Simulation summary

aluminum nitride (AlN), Hf–Hf complex (HfAl–HfAl), charge 0, spin 1, about Cs symmetry, nucleus: Al with 4 N at 1.85 to 1.90 Å, 3.03 Å from the atom with the most spin; DD-PBE0 on HSE06 geometries (remark: the ground state is unsure; the isotropic part lacks core polarization); ²⁷Al Fermi contact coupling A_iso: 7.44 MHz; ²⁷Al dipolar hyperfine coupling b (A∥ = a_iso + 2b): -0.52 MHz
alpha-Al2O3 [R-3c], Ga on Al's site next to a vacancy of Al, charge -2, spin 1/2, about C1 symmetry, nucleus: Al with 6 O at 1.83 to 1.96 Å, 1.86 Å from the atom with the most spin; r2SCAN on HSE06 geometries (remark: the isotropic part lacks core polarization); ²⁷Al Fermi contact coupling A_iso: -23.4 MHz; ²⁷Al dipolar hyperfine coupling b (A∥ = a_iso + 2b): 1.05 MHz